DFT results

We ran GGA-PBEsol on substitutional Cl on Cu sites at the (112)[1-10] symmetric tilt grain boundary of θ-phase CuAl2 (one solute per 0.83 nm² of boundary area) (remark: not checked against measurements; the solute relaxes over 1 Å off that site) and found that its minimum segregation energy over all sites, relative to a substitutional site in bulk CuAl2 (negative if bound) is -1.55 eV.